## In3AlAs2P2 (space group #25), 2/2 SL
PBE results
mean separation ⟨d⟩ between arsenic and its 4 closest neighbors: 2.610 angstrom

## InGa3As2P2 (space group #6), 4/4 SL
PBEsol results
mean separation ⟨d⟩ between arsenic and its 4 closest neighbors: 2.483 angstrom
mean separation ⟨d⟩ between phosphorus and its 4 closest neighbors: 2.419 angstrom

## Ga2SbAs (space group Pmn21), 2 + 2 superlattice
PBE results
mean separation ⟨d⟩ between arsenic and its 4 closest neighbors: 2.525 angstrom

## InGaAsP (space group #6), 2/2 SL
PBEsol results
mean separation ⟨d⟩ between arsenic and its 4 closest neighbors: 2.534 angstrom
mean separation ⟨d⟩ between phosphorus and its 4 closest neighbors: 2.463 angstrom